crystal & symmetry & functional & ρλ along the worst axis [×10⁻¹⁶ Ω m²] \\
\hline
Au$_{2}$SbSe & Cm & r²SCAN & 125 \\
TaV14W & Cmmm & r²SCAN & 10.5 \\
Y$_{2}$MgAu$_{4}$Zn$_{3}$ & P-4m2 & r²SCAN & 18.5 \\
CaMg$_{2}$Ag$_{2}$Sn$_{2}$ & R-3m & r²SCAN & 32.3 \\